Computed values

Experimentally, undoped HfS2 (P-3m1) has a band gap of 1.9 eV. With HSE, we obtain for arsenic incorporated on the sulfur sublattice in CdI2-type hafnium(IV) sulfide ((0001)-oriented, in-plane biaxial strain of -1%, 1 of 18 sites doped) a theoretical largest energy gap near the Fermi level of 0.484 eV and a theoretical E_LUMO − E_HOMO of 0.000 eV.
With GGA-PBEsol, we obtain for a 2D form of Ta2PdS6 an a-axis lattice constant of 3.234 Å, a b-axis lattice constant of 18.01 Å, an average nearest-neighbor distance ⟨dNN⟩ of 2.391 Å, a thickness excluding van der Waals radii of 3.650 Å and a mean bond length at the Ta site for 7-fold coordination of 2.489 Å.
With EAM (force field), we obtain for the (001) surface of CoPtNi in P2/m, monoclinic (film 12.8 angstroms in thickness) a specific surface energy of 2.56 J/m^2.
Calculations on GaSc2AlO6 in R3 with MACE-MPA-0 (machine-learned potential) yield an average volume per atom of 10.5 Å³/atom.
Calculations on a 2D form of ScAsSe2Te in R3m, rhombohedral (number of layers: 2) with PET-OMat-S+D3(BJ) (machine-learned potential) yield an energy of cleavage of 0.75 J/m^2.
In the lab, undoped InSe (rhombohedral, R3m) shows a band gap of 1.32 eV (indirect). With HSE, we obtain for a neutral Se vacancy (site 2 of 2) in gamma-InSe in R3m (28-atom cell) a theoretical largest energy gap near the Fermi level of 1.146 eV and a theoretical E_LUMO − E_HOMO of 1.146 eV.
Calculations on Mn3Fe5 in Im-3m, cubic with GGA-PBEsol yield an electronic density of states near the Fermi level (within about 0.4 eV) of 1.269 states/eV per atom, a spin polarization ratio near the Fermi energy of 52.17 % and a maximum local spin moment of 2.101 Bohr magnetons.
With GGA-PBE, we obtain for InAlS3 in R3c, rhombohedral a hole eff. mass (directional harmonic avg.) of 0.688 m_0.
Calculations on the (110) surface of beta-tin elemental silicon in I4_1/amd, tetragonal (film 16.9 angstroms in thickness) with WC yield an electronic density of states near the Fermi level (within about 0.2 eV) of 0.438 states/eV per atom.
With GGA-PBE, we obtain for Si2SnGe in P-4m2, tetragonal a highest zone-center phonon frequency of the computed cell of 366.4 1/cm and a ΔH_mix relative to SiGe (F-43m) and SiSn (F-43m) of 34.96 meV per atom.
Calculations on YSc4In2N7 in Cm with GGA-PBEsol yield a formation energy from the elements of -1.38 eV atom⁻¹.
Calculations on antimony incorporated on the silicon sublattice in CuGa2SiN4 in P-6m2, hexagonal (1 out of 4) with GGA-PBEsol yield an electronic density of states near the Fermi level (within about 0.4 eV) of 0.102 states/eV per atom.